DFT results

Crystal  Symmetry  Functional  Spectral width of the hyperbolic regime [eV]  Absorptive part ε2 of the interband dielectric function averaged from 800 to 2500 nm
Hf₂Se₃  C2/c  DFT (r2SCAN)  0.42  12
Sc₃Zn₃Ga₂  Cmcm  DFT (r2SCAN)  0.00  42